Simulation summary

G0W0 with spin-orbit coupling predicts that Rb4Hf4SnO12 (P-3m1) has a theoretical band gap E_g of 5.91 eV. HSE predicts that La31SnO32Se8S16 (Cmm2) has a theoretical band gap E_g of 1.39 eV. r²SCAN gives BaLa9Al2N8 (P4/nmm) a theoretical band gap E_g of 0.00 eV. r2SCAN+U gives KFeSi3O8 (P-1) a theoretical band gap E_g of 3.69 eV. HSE gives LiZn2BS4 (Pnma) a theoretical band gap E_g of 4.04 eV. HSE gives Y2HfO5 (Pnma) a theoretical band gap E_g of 5.29 eV. r2SCAN+rVV10 predicts that MnSn2S2Cl2 (C2/m) has a theoretical band gap E_g of 1.75 eV. r2SCAN+rVV10 predicts that NiFeZr4Ru3Te4 (P-43m) has a theoretical band gap E_g of 0.17 eV.